- otherwise clean Si(001)-2×1, band of the Si-H stretch of SiH bonded to two Ge and Si (one mode per cell) at the reacting site after the step SiH2* → SiH* + H* (bridging neighbouring atoms of two dimers in one row (Ge and Ge)), 2.4 nm² cell: rev-vdW-DF2 (remark: not checked against measurements; the product may have lower forms) surface-normal component of the infrared intensity per cell 2.0 km/mol
- clean W(110), band of the symmetric W-O stretch of O bonded to C and two W (mixed with the Mo-C stretch of C bonded to Mo and O; 2 modes per cell) at the reacting site after the step Mo(CO)6 → Mo(CO)5* + CO*, lateral cell size 1.1 nm²: r²SCAN+rVV10 (remark: not checked against measurements; the product may have lower forms) surface-normal component of the infrared intensity per cell 3.0 km/mol